First-principles data

DFT (r2SCAN) predicts that ordered PbZr$_{0.5}$Ti$_{0.5}$O$_3$ (Pmm2) (remark: doubtful: it includes the strain energy of another functional's geometry) has an energy of formation of -2.61 eV/atom. DFT-PBEsol gives BaMgTi$_2$O$_6$ (Pmm2) (remark: doubtful: it includes the strain energy of another functional's geometry) an energy of formation of -2.99 eV/atom.